Simulation summary

| crystal | theory | remark | decadic logarithm of the rate per molecule (s⁻¹) at T = 200 °C with 100 Pa of the co-reactant | decadic logarithm of the rate per molecule (s⁻¹) at T = 300 °C with 100 Pa of the co-reactant | decadic logarithm of the rate per molecule (s⁻¹) at T = 400 °C with 100 Pa of the co-reactant |
|---|---|---|---|---|---|
| the gas-phase reaction GaF3 + H2O → GaF2(OH) + HF | transition-state theory on r²SCAN-D4//PBE0-D3(BJ) | not checked against measurements; the saddle lies below the separated products; the reactants first form a complex; the barrier from the reactants' complex may be much higher | 5.6 | 5.9 | 6.1 |
| gas-phase reaction GeMe4 + H2O → GeMe3(OH) + CH4 | transition-state theory on ωB97M-V//PBE0-D3(BJ) | not checked against measurements; the barrier from the reactants' complex may be much higher | -19.5 | -15.5 | -12.7 |